Q: What does r2SCAN give for a hexagonal Dy3Ga2Sn3(11-20) slab (P-62m, No. 189)?
A: The γ_surf is 1.1 J/m^2.

Task: estimate the HSE06+D3 result for hexagonal STl2 (P6_3/mmc, No. 194).
Answer: calculated band gap 0.0 eV
As measured, STl2 (R-3) has a band gap of 1.0 eV (approximate).

Task: estimate the rev-vdW-DF2 result for rhombohedral As2I2Mg (R-3m, No. 166).
Answer: V/N 30 Å^3/atom

Q: What does PBEsol give for trigonal C2Sb3Sn (P3m1, No. 156)?
A: The V/N is 24 Å^3/atom.